DFT results

We ran LAK on r2SCAN geometries on 3C-SiC (F-43m) with V on 3.12% of the C sites (1.5×10²¹ cm⁻³) (periodic array of neutral dopants, at the undoped r2SCAN lattice, site symmetry 3m, no spin-orbit coupling) (remark: not checked against measurements; the valence band edge is ill-defined) and found that its calculated mean energy of the second-lowest majority-spin impurity band in the gap (above the valence band edge) is 1.44 eV, its calculated bottom of the second-lowest majority-spin impurity band in the gap (above the valence band edge) is 1.15 eV, its calculated top of the second-lowest majority-spin impurity band in the gap (above the valence band edge) is 1.60 eV, its filling of the second-lowest majority-spin impurity band in the gap is 100 %, its share on V of the second-lowest majority-spin impurity band in the gap is 63 % and its share on V's neighbors of the second-lowest majority-spin impurity band in the gap is 7 %.
We ran HSE06 on r2SCAN geometries on MgZnO$_2$, Pmc2₁ phase, with 12.5% of Mg replaced by W (2.6 × 10^21 cm^-3) (atomically ordered alloy, neutral dopants on a regular lattice, r2SCAN cell of the dopant-free crystal, SOC off) (remark: not checked against measurements; the host is distorted throughout the cell) and found that its calculated mean energy of the second-lowest majority-spin impurity band in the gap (above the valence band edge) is 2.67 eV, its calculated bottom of the second-lowest majority-spin impurity band in the gap (above the valence band edge) is 2.54 eV, its calculated top of the second-lowest majority-spin impurity band in the gap (above the valence band edge) is 2.85 eV, its filling of the second-lowest majority-spin impurity band in the gap is 100 %, its share on W of the second-lowest majority-spin impurity band in the gap is 69 % and its share on W's neighbors of the second-lowest majority-spin impurity band in the gap is 20 %.